Calculations on Ta4Mo(001) surface (space group I4/mmm) (8.2 Å thick film) with r2SCAN meta-GGA yield a work function φ of 3.9 eV. Calculations on the (0001) surface of Cs2TaBr6 (space group P-3m1) (6.3 Å film) with r²SCAN+SOC yield a work function φ of 3.5 eV.